Calculated properties

According to r2SCAN+rVV10, Tl2MoO4 (C2) has a calculated Eg of 3.28 eV. According to GGA-PBEsol, Al1 Re4 Ta3 (105) (#139) has a surface energy γ of 3.53 J/m2. At the r²SCAN level, the (111) surface of Li2NiGe (F-43m) (remark: on the second side of (111), next to Ni) shows a r2SCAN energy of H₂ fragments coadsorbed on neighboring sites of -0.46 eV. At the GGA-PBEsol level, ThV53 (Pm-3m) shows a crystal density of 6.85 g/cm³, an energy above the lowest-energy combination of other phases of 23 meV/atom and a N(EF) of 1.55 per eV per atom. According to r²SCAN, As1 Mo7 O32 Pb8 (#81) has a formation energy per atom of -1.87 eV/atom. At the r²SCAN level, Cu1 Mn3 (#129) shows a volume per atom of 13.9 Å3/atom. According to HSE, K2 Mo2 O8 Zn1 (#164) has a calculated Eg of 5.77 eV. At the r²SCAN level, layered α-LiAlO₂ shows an incompressibility of 160 GPa. At the r²SCAN level, Cd1 P2 S2 Ta3 (#164) shows a calculated Eg of 0.00 eV. At the r²SCAN level, Ag5 Ni1 Ti4 (#123) shows an incompressibility of 118 GPa. According to r²SCAN, Hf6PtC4Cl3 (C2/m) has a magnetic moment per atom of 0.00 μB per atom. According to r2SCAN+U+rVV10, NaGdTi16Ge14O48 (R3) has a crystal density of 4.23 g/cm³ and an energy above the lowest-energy combination of other phases of 130 meV/atom. According to r2SCANh, As32 Ge8 Pb1 Si7 Zn16 (#81) has a magnetic moment per atom of 0.00 μB per atom. At the r²SCAN level, Mo1 Ni2 Ta3 (012) (#42) (without spin polarization) shows a surface energy γ of 2.97 J/m2. According to r2SCAN+rVV10, the (100) surface of Be2GeTe4 (P-42c) has a surface energy γ of 0.54 J/m2. At the r2SCAN+rVV10 level, a neutral vacant bromine site (Va_Br) in Br1 Sb1 Sr4 Te2 (#139) (Br-rich) shows a ΔEf of 4.41 eV. At the r²SCAN level, Ga3 Th1 (0001) (#194) shows a work function of 3.85 eV. At the r2SCAN+rVV10 level, Na2Pb5Cl12 (C2/m) shows a crystal density of 4.69 g/cm³, an energy above the lowest-energy combination of other phases of 60 meV/atom and an energy of cohesion of 3.31 eV/atom. According to r²SCAN, SrLa2AlThN3 (I4mm) has a magnetic moment per atom of 0.00 μB per atom. At the the study of a defect in HSE06 (on r2SCAN's structures) level, a fluorine-for-oxygen substitution (F_O) in Al1 Cs1 Li1 Na1 O3 (#9) shows an EC − ED (HSE06) of 0.08 eV and a HSE06 depth of the defect's deepest level from the nearer band edge of 0.08 eV. According to r²SCAN, Bi1 Hf16 O44 Ti5 (#1) has a magnetic moment per atom of 0.00 μB per atom. At the HSE level, a neutral vacant oxygen site (Va_O) in As2 In1 O6 (#14) (O-rich) shows a ΔEf of 2.34 eV. According to r2SCAN+rVV10, Ti4V2O13 (C2/m) has a volume per atom of 12.0 Å3/atom. At the r²SCAN level, Bi1 Ge52 Tl1 (10-14) (#160) shows a surface energy γ of 1.07 J/m2. According to HSE, Cu1 Ga1 S4 Sr1 Zn1 (#9) has a calculated Eg of 3.16 eV. According to HSEsol, Mg1 Se3 Zn2 (#36) has a magnetic moment per atom of 0.00 μB per atom. At the r²SCAN level, Br3 Ga1 Mg1 (#62) shows a formation energy per atom of -1.24 eV/atom. According to r2SCAN+rVV10, Ba2 F1 In1 Sb2 (#132) has a formation energy per atom of -1.75 eV/atom. According to HSE06+D3, Cd1 F1 H1 O2 Zn1 (#166) has a calculated minimum vertical gap between the valence and conduction bands of 3.08 eV, a calculated energy gap including spin-orbit interaction of 3.07 eV, a crystal density of 6.01 g/cm³ and an energy above the lowest-energy combination of other phases of 152 meV/atom. At the r2SCAN+rVV10 level, L12 Cu₃Ag (100) shows a surface energy γ of 1.72 J/m2. At the r²SCAN level, C8 Sc3 Zr6 (#148) (remark: the magnetic order is undecided) shows a magnetic moment per atom of 0.05 μB per atom. At the r²SCAN level, C1 La3 Sb1 (#194) shows a formation energy per atom of -0.77 eV/atom.